Q: What does r²SCAN+rVV10 give for the etch step (*O)SiF3 + HF(g) + H2O(g) → *OH + H2O(g) + SiF4(g) (HF breaking the last Si-O back bond, with H2O as the proton's relay; once the site has reacted with 2 HF) on amorphous SiO2 with a surface concentration of 1.4 free –OH sites/nm² (reaction site: Si, initial bonds to F: 1.56, 1.57 and 1.58 Å, to O: 1.59 Å, bond broken: 1.59 Å, cell area: 1.45 nm²) (remark: not checked against measurements; one patch of a glass that a learned potential made; one site of one small amorphous model; the surface is metastable, as it has a lower form)?
A: The energy change on co-adsorbing the two unreacted molecules (negative means bound) is -2.14 eV.